Within r2SCAN, tetragonal W2Se5O (I4/mmm, tetragonal) (remark: doubtful: the cell and its end members may not have kept one structure) is found to have an enthalpy of mixing ΔH_mix from the Pm-3m end members WO3 and WSe3 of 59.97 meV atom⁻¹.